{"formula": "CuPt-ordered GaAlAs2", "case": "(11-20) surface, 6.1 Å thick", "xc": "PBE+D3(BJ)", "calculated band gap E_g [eV]": 0.36}
{"formula": "Ta2AsP", "sg": "P-6m2, No. 187", "xc": "r2SCAN+SOC", "calculated band gap E_g [eV]": 0.00}
{"formula": "GaAl4Sb5", "sg": "Imm2, No. 44", "xc": "SCAN", "calculated band gap E_g [eV]": 1.10, "expt.": "Al0.8Ga0.2Sb (alloy, F-43m): band gap 1.49 eV (300 K, cast ingot, p-type 8.6e17 to 2.8e18 cm-3, optical)"}
{"formula": "Zr2SiGe", "sg": "P2_1/m, No. 11", "case": "(010) surface, 3.9 Å thick", "xc": "DFT-LDA", "calculated band gap E_g [eV]": 0.00}
{"formula": "InGa5Te6", "sg": "Cm, No. 8", "case": "two-dimensional crystal, 2L", "xc": "rev-vdW-DF2", "calculated band gap E_g [eV]": 1.08}
{"formula": "tetragonal TlInSe2", "sg": "I4/mcm, No. 140", "xc": "HSE06@PBE", "calculated band gap E_g [eV]": 0.91, "expt.": "band gap 1.22 eV (single crystal, 300 K, indirect)"}
{"formula": "α-quartz GeO2", "xc": "GGA-PBE", "calculated band gap E_g [eV]": 3.24, "expt.": "band gap 6.6 eV (hexagonal, quartz type)"}
{"formula": "HfSn2N4", "sg": "P2_1/m, No. 11", "xc": "AM05", "calculated band gap E_g [eV]": 0.92}
{"formula": "Sn2GeSi5C4", "sg": "Pm, No. 6", "xc": "GGA-PBEsol", "calculated band gap E_g [eV]": 0.00}
{"formula": "IrAl", "case": "film with its surfaces parallel to the (110) planes, approx. thickness 11 Å, Pt instead of the outermost Al", "xc": "GGA-PBE", "calculated band gap E_g [eV]": 0.00}
{"formula": "CdHgSTe", "sg": "P3m1", "xc": "MS2", "calculated band gap E_g [eV]": 0.00}
{"formula": "zinc-blende InP", "sg": "F-43m, No. 216", "xc": "r²SCAN", "calculated band gap E_g [eV]": 0.86, "expt.": "band gap 1.35 eV (cubic (-43m))"}